InGa3As3Sb (Pm) by optPBE-vdW -> average volume per atom 27.2 Å3/atom
intermetallic Rh$_{2}$PdAl (I4/mmm, No. 139) by HSE06 -> calculated E$_{g}$ 0.00 eV
Ti$_{5}$C$_{2}$N$_{3}$ (P$\bar{6}$m2, No. 187) by GGA-PBEsol (remark: without LO-TO splitting) -> highest-frequency Γ mode without LO–TO splitting 670 1/cm
Hf$_{3}$Zr$_{2}$S$_{6}$Se$_{4}$ (P3m1, No. 156) by r²SCAN+D3(BJ) -> m$_{e}$* 0.76 m₀
BaPbMo$_{2}$O$_{6}$ (barium lead molybdenum oxide) (Fm$\bar{3}$m, No. 225) by HSE06 -> average volume per atom 12.8 Å3/atom
intermetallic TiFePt$_{2}$ (Fmmm, No. 69) by HSE06 -> calculated E$_{g}$ 0.00 eV
Rb$_{3}$BAs$_{2}$ (C2/c, No. 15) by GGA-PBEsol -> lowest ω$_{opt}$(Γ) (< 0 if imaginary) 43.51 1/cm, average high-frequency dielectric constant 4.780, long-wavelength index of refraction (isotropic average) 2.186
ZnScTlSSe$_{3}$ (P1, No. 1) by r²SCAN -> m$_{e}$* 0.58 m₀
Ca$_{4}$BiS$_{2}$I (I4/mmm, No. 139) by GGA-PBEsol (remark: without LO-TO splitting) -> highest-frequency Γ mode without LO–TO splitting 234 1/cm
InSbNAs (R3m, No. 160) by MACE-MPA-0 (machine-learned potential) -> average volume per atom 23.6 Å3/atom
VN$_{2}$F$_{4}$ (P$\bar{1}$, No. 2) by LDA -> calculated E$_{g}$ 0.51 eV
Ba$_{8}$Si$_{3}$GeO$_{16}$ (Pm, No. 6) by GGA-PBEsol -> m$_{e}$* 0.49 m₀